Computed values

Calculations on PtMo2S6 (space group P-3m1) (cell parameters taken from Zr2PtS6) with r2SCAN+rVV10 yield an average nearest-neighbor distance of 2.468 Å and an average nearest-neighbor distance at the 6-coordinate Mo site of 2.496 Å.
With r2SCAN+rVV10, we obtain for PtAg3 (space group Pm-3m) (+3.6% shear strain between [001] and [110]) a density of states within about 0.2 eV of the Fermi energy of 0.245 states/eV per atom, a ⟨vF⟩ of 9.768 10⁵ m/s, an E_strain of 3.718 meV/atom and a shear stress of 2.179 GPa.
Calculations on PbMn3Ge2 (space group P6/mmm) with DFT (LDA) yield a total magnetic moment per atom of 0.90 μB/atom.
Calculations on Pd3Rh2 (space group R-3m) (ε = +1.6% along [1-100], all other strain components zero) with DFT-PBEsol yield a calculated energy band gap of 0.00 eV.
With DFT-HSE06, we obtain for Zn2AuBaGe (space group I4mm) a mean atomic volume of 22.4 Å³/atom.
With DFT-PBEsol, we obtain for Nb3CAs (space group Cmcm) a density of states within about 0.2 eV of the Fermi energy of 0.544 states/eV per atom, a Hill-averaged shear modulus GH of 82.85 GPa, an aggregate Young's modulus Y (VRH) of 220.2 GPa, a νH of 0.329, a vL (polycrystal) of 6.231 km s⁻¹ and a shear sound speed (polycrystalline) of 3.146 km s⁻¹.
With rev-vdW-DF2, we obtain for TaPt2Se4Te2 (space group Cm) a heat of formation of -0.42 eV atom⁻¹.
Calculations on Hf3V4N7 (space group C2/m) with DFT (LDA) (remark: doubtful: it includes the strain energy of another functional's geometry) yield a heat of formation of -1.93 eV atom⁻¹.
With DFT-HSE06, we obtain for Mg4Cd4Te3SSe4 (space group P1) a calculated energy band gap of 0.59 eV.
Calculations on cobalt digermanide (space group P4_2/mnm) with DFT-PBEsol yield a density of states within about 0.2 eV of the Fermi energy of 0.491 states/eV per atom.
With DFT-HSE06, we obtain for V3B2 (space group P4/mbm) (biaxial ε∥ = +0.8%, (001) plane) a density of states within about 0.2 eV of the Fermi energy of 0.238 states/eV per atom.
With DFT-PBEsol, we obtain for Zn7S5SeTe (space group R3m) a heat of formation of -0.69 eV atom⁻¹.
Calculations on wurtzite ZnO (space group P63mc) (-1.2% biaxial strain in the (10-10) plane) with r2SCANh yield a calculated direct gap Eg,dir of 2.107 eV. In experiments on unstrained ZnO (P63mc), the band gap is 3.4 eV (298 K).
Calculations on La2OsRhSi4 (space group Amm2) with DFT-HSE06 yield a density of states within about 0.2 eV of the Fermi energy of 0.300 states/eV per atom.
With rVV10, we obtain for Nb2WReS8 (space group Pmm2) (on the lattice of Nb2WReSe8) (remark: doubtful: two programs disagree under rVV10) a highest spin moment of any atom of 0.207 μB.
Calculations on Ge7Si (space group Cm) (+1.5% uniaxial strain along [100]) with HSE06@PBE yield a calculated energy band gap of 0.67 eV.